First-principles data

Compound & Symmetry & System & Functional & Remark & Result \\
\hline
rhombohedral AlLaO3 & - & O monovacancy (VO), charge 0 & DFT (r2SCAN) & such values missed their lab check & initial-state O 1s binding-energy shift from the perfect crystal (mean over 7 atoms 2.7 Å from the defect's centre, the lower in value of 2 sorts there) 0.14 eV; initial-state O 1s binding-energy shift from the perfect crystal (one atom 2.7 Å from the defect's centre, the higher in value of 2 sorts there) 0.17 eV; initial-state O 1s binding-energy shift from the perfect crystal (mean over 2 atoms 3.6 Å from the defect's centre) -0.02 eV \\
alpha-Al2O3 & R-3c & F on O's site, charge +1 & DFT (r2SCAN) & such values missed their lab check & initial-state O 1s binding-energy shift from the perfect crystal (mean over 2 atoms 2.6 Å from the defect's centre, the 3rd highest in value of 3 sorts there) 0.48 eV; initial-state O 1s binding-energy shift from the perfect crystal (mean over 2 atoms 2.6 Å from the defect's centre, the 2nd highest in value of 3 sorts there) 0.61 eV; initial-state O 1s binding-energy shift from the perfect crystal (mean over 2 atoms 2.6 Å from the defect's centre, the highest in value of 3 sorts there) 0.68 eV; initial-state O 1s binding-energy shift from the perfect crystal (mean over 2 atoms 2.7 Å from the defect's centre) 0.51 eV; initial-state O 1s binding-energy shift from the perfect crystal (mean over 3 atoms 2.8 Å from the defect's centre) 0.43 eV \\
alpha-quartz SiO2 & P3221 & Zr–vacancy defect pair (ZrSi–VSi), charge 0 & DFT (r2SCAN) & such values missed their lab check & initial-state O 1s binding-energy shift from the perfect crystal (one atom 3.1 Å from the defect's centre, the higher in value of 2 sorts there) -0.55 eV; initial-state Si 2p binding-energy shift from the perfect crystal (one atom 3.2 Å from the defect's centre) 0.62 eV; initial-state Si 2p binding-energy shift from the perfect crystal (one atom 3.4 Å from the defect's centre, the lower in value of 2 sorts there) -0.55 eV; initial-state Si 2p binding-energy shift from the perfect crystal (one atom 3.4 Å from the defect's centre, the higher in value of 2 sorts there) 0.50 eV; initial-state O 1s binding-energy shift from the perfect crystal (one atom 3.6 Å from the defect's centre, the lower in value of 2 sorts there) 0.19 eV; initial-state O 1s binding-energy shift from the perfect crystal (one atom 3.6 Å from the defect's centre, the higher in value of 2 sorts there) 0.36 eV \\
HfZrO4 & Pc & Al on Zr's site next to interstitial H, polar orthorhombic phase, Hf and Zr in alternate (001) planes, charge -2 & DFT (r2SCAN) & such values missed their lab check & initial-state O 1s binding-energy shift from the perfect crystal (one atom 1.4 Å from the defect's centre) -0.47 eV; initial-state O 1s binding-energy shift from the perfect crystal (one atom 1.7 Å from the defect's centre) -0.29 eV; initial-state O 1s binding-energy shift from the perfect crystal (one atom 2.3 Å from the defect's centre) -0.77 eV; initial-state O 1s binding-energy shift from the perfect crystal (one atom 2.4 Å from the defect's centre) -0.10 eV; initial-state O 1s binding-energy shift from the perfect crystal (one atom 2.6 Å from the defect's centre) -0.37 eV; initial-state O 1s binding-energy shift from the perfect crystal (one atom 3.1 Å from the defect's centre, the lower in value of 2 sorts there) -0.61 eV \\
cubic In2O3 & - & O monovacancy (VO), charge +2 & DFT (r2SCAN) & such values missed their lab check & initial-state O 1s binding-energy shift from the perfect crystal (one atom 3.7 Å from the defect's centre) 0.76 eV \\
baddeleyite-type HfO2 & - & C–S defect pair (CO–SO), charge 0, on the O site with 3 Hf at 2.04 to 2.14 Å and the O site with 4 Hf at 2.14 to 2.25 Å & DFT (r2SCAN) & such values missed their lab check & initial-state O 1s binding-energy shift from the perfect crystal (one atom 2.4 Å from the defect's centre) -0.24 eV; initial-state O 1s binding-energy shift from the perfect crystal (one atom 2.6 Å from the defect's centre) 0.01 eV; initial-state O 1s binding-energy shift from the perfect crystal (one atom 2.7 Å from the defect's centre) -0.28 eV; initial-state O 1s binding-energy shift from the perfect crystal (one atom 2.9 Å from the defect's centre) -0.27 eV; initial-state O 1s binding-energy shift from the perfect crystal (mean over 2 atoms 3.3 Å from the defect's centre) -0.03 eV; initial-state O 1s binding-energy shift from the perfect crystal (one atom 3.6 Å from the defect's centre) 0.26 eV \\
InGaZnO4 & P2/m & N on O's site next to Si on Ga's site, Ga and Zn ordered in rows, charge +2, on the O site with 2 Ga at 1.90 Å and 2 Zn at 1.99 to 2.34 Å & DFT (r2SCAN) & such values missed their lab check & initial-state O 1s binding-energy shift from the perfect crystal (one atom 3.5 Å from the defect's centre, the lower in value of 2 sorts there) 0.40 eV; initial-state O 1s binding-energy shift from the perfect crystal (one atom 3.5 Å from the defect's centre, the higher in value of 2 sorts there) 0.67 eV; initial-state O 1s binding-energy shift from the perfect crystal (one atom 4.8 Å from the defect's centre) 0.99 eV \\
beta-Ga2O3 & - & Ge–vacancy defect pair (GeGa–VO), charge +1, on the O site with 3 Ga at 1.84 to 1.94 Å and the Ga site with 4 O at 1.84 to 1.87 Å & DFT (r2SCAN) & such values missed their lab check & initial-state O 1s binding-energy shift from the perfect crystal (one atom 2.3 Å from the defect's centre, the 3rd highest in value of 3 sorts there) 0.43 eV; initial-state O 1s binding-energy shift from the perfect crystal (one atom 2.3 Å from the defect's centre, the 2nd highest in value of 3 sorts there) 0.61 eV; initial-state O 1s binding-energy shift from the perfect crystal (one atom 2.3 Å from the defect's centre, the highest in value of 3 sorts there) 0.76 eV; initial-state O 1s binding-energy shift from the perfect crystal (one atom 2.8 Å from the defect's centre) 0.48 eV; initial-state O 1s binding-energy shift from the perfect crystal (one atom 2.9 Å from the defect's centre) 0.60 eV; initial-state O 1s binding-energy shift from the perfect crystal (mean over 2 atoms 3.0 Å from the defect's centre, the lower in value of 2 sorts there) 0.26 eV \\